DFT results

At the optB86b-vdW level, a bilayer of BiTeCl (Te-Bi-Cl from the bottom) on BiTeCl (Cl-Bi-Te from the bottom) sliding from AcB CaB to AcB AbC stacking (stacking order: bottom → top, anions: uppercase) (remark: the same calculation in r2SCAN+rVV10 missed its lab check; sensitive to the choice of valence shells) shows a domain wall width w_shear (FK model) of 2.57 nm. According to r²SCAN+rVV10, a loss peak (mostly the symmetric C-H stretch of CH3 bonded to O) in the infrared difference spectrum (after less before, reacting groups only, field normal to the surface, 20 cm-1 line width) of the step OMe* → O* + CH3* (earlier: OMe is adsorbed alone) on bare molybdenum (110) substrate (lateral cell size 1.1 nm²) (remark: such values missed their lab check in r2SCAN+rVV10; the product may have lower forms) has a harm. freq. of 2999 cm⁻¹.